MgSnAsP in I212121 by r²SCAN+rVV10 → mean Bader charge (Mg) 1.61 e, mean Bader charge (Sn) 0.95 e, mean Bader charge (As) -1.20 e, mean Bader charge (P) -1.35 e
ZnSbF₅ in Cc, monoclinic by r2SCAN → mean Bader charge (Zn) 1.52 e, mean Bader charge (Sb) 2.26 e, mean Bader charge (F) -0.76 e
Ba₂CrS₄ in Pnma, orthorhombic by r²SCAN+rVV10 → mean Bader charge (Ba) 1.51 e, mean Bader charge (Cr) 1.34 e, mean Bader charge (S) -1.09 e
VPt₉In₂ in P4/mmm, tetragonal by r2SCAN → mean Bader charge (V) 1.45 e, mean Bader charge (Pt) -0.41 e, mean Bader charge (In) 1.12 e
Ti3ZnO in Cmcm by r2SCAN → mean Bader charge (Ti) 1.04 e, mean Bader charge (Zn) -1.61 e, mean Bader charge (O) -1.51 e
Ir2FeAl in Fm-3m by r2SCAN → mean Bader charge (Ir) -1.56 e, mean Bader charge (Fe) 0.88 e, mean Bader charge (Al) 2.23 e
KHgAs in P6₃/mmc, hexagonal by r²SCAN+rVV10 → mean Bader charge (K) 0.79 e, mean Bader charge (Hg) -0.11 e, mean Bader charge (As) -0.67 e
BaCo₂Ge₂ in Fddd, orthorhombic by r2SCAN → mean Bader charge (Ba) 1.27 e, mean Bader charge (Co) -0.22 e, mean Bader charge (Ge) -0.41 e
ScNb2Al in P4/mmm by r2SCAN → mean Bader charge (Sc) 1.35 e, mean Bader charge (Nb) -0.29 e, mean Bader charge (Al) -0.77 e
ZrVFe in Amm2 by r2SCAN → mean Bader charge (Zr) 1.18 e, mean Bader charge (V) -0.10 e, mean Bader charge (Fe) -1.08 e
Mn₁₁Si₅ in Pm3̄m, cubic by r2SCAN → mean Bader charge (Mn) 0.09 e, mean Bader charge (Si) -0.19 e
CuAgSn in F4̄3m, cubic by r2SCAN → mean Bader charge (Cu) -0.18 e, mean Bader charge (Ag) -0.14 e, mean Bader charge (Sn) 0.32 e